## Mg2HfTiO6 (space group R3)
DFT-HSE06 results
theoretical band gap: 5.6 eV

## ordered WNi3Mg1.5Zn0.5 (space group I4mm)
DFT-r2SCAN results
formation energy: -0.1 eV per atom

## Rb2HgGeSe4 (space group I-42m), -1.5% biaxial strain in the (100) plane
PET-OMat-S (machine-learned potential) results
volume: 31 Å³ per atom

## Rh5PtAu2Zn4 (space group I4/mmm)
HISS results
density of states within about 0.4 eV of the Fermi level: 0.472 states/eV per atom
energy of mixing from Pt3AuZn2 and Rh3AuZn2 in the P4/mmm structure: 3.814 meV/atom

## GaSnSb (space group P-3m1)
DFT (LDA) results
bulk modulus: 50 GPa

## AuRhO2 (space group P63/mmc)
HSE12s results
electron effective mass: 0.60 electron masses

## MgInAlO4 (space group R3m), [0001] axis strained by +2%, remaining dimensions unchanged
r2SCAN50 results
theoretical smallest direct gap: 7.730 eV

## Na3Ca3AsSb2 (space group P-62m)
DFT-PBEsol results
elastic constant C13: 19.58 GPa
elastic constant C33: 76.89 GPa
elastic constant C44: 27.17 GPa
Poisson's ratio (Hill average): 0.213
longitudinal speed of sound in a polycrystal: 4.500 km/s
transverse speed of sound in a polycrystal: 2.718 km/s

## Sc2Te2S (space group R-3m)
HSE06+D3(BJ) results
shear modulus (Hill average): 33.84 GPa
Young's modulus (Hill average): 80.24 GPa
elastic constant C11: 103.6 GPa
elastic constant C12: 20.41 GPa
elastic constant C13: 16.73 GPa
elastic constant C33: 73.36 GPa

## TaTiGeSi3 (space group C2)
PET-OMat-S (machine-learned potential) results
shear modulus (Hill average): 107.6 GPa
Young's modulus (Hill average): 261.4 GPa
Poisson's ratio (Hill average): 0.214
longitudinal speed of sound in a polycrystal: 6.431 km/s
transverse speed of sound in a polycrystal: 3.878 km/s
elastic Debye temperature: 518.6 K

## 2H delafossite silver aluminate, -1.5% biaxial strain parallel to (11-20)
M06-2X results
theoretical smallest direct gap: 7.631 eV

## BaW2O6 (space group C2/m)
HISS+SOC results
theoretical smallest direct gap: 3.083 eV
shear modulus (Hill average): 48.10 GPa
Young's modulus (Hill average): 126.2 GPa
Poisson's ratio (Hill average): 0.312
longitudinal speed of sound in a polycrystal: 4.867 km/s
transverse speed of sound in a polycrystal: 2.544 km/s